crystal & symmetry & functional & volume [Å³ per atom] \\
\hline
Ti5Ni4In & P4/m & DFT-r2SCAN & 14.5 \\